{"formula": "amorphous InGaZnO4", "case": "Ga atom (bonded to 4 O; 3.18 Å from the defect) at an O vacancy (charge 0; the missing O was bonded to 1 Ga and 2 Zn; nearest metals Ga at 1.5 Å, Zn at 1.5 Å, Zn at 2.2 Å, Ga at 3.2 Å and Ga at 3.6 Å)", "xc": "r²SCAN", "remark": "such values missed their lab check; a learned potential made the glass", "⁷¹Ga quadrupole coupling C_Q (eQV_zz/h) [MHz]": -26.3, "quadrupolar asymmetry": 0.34}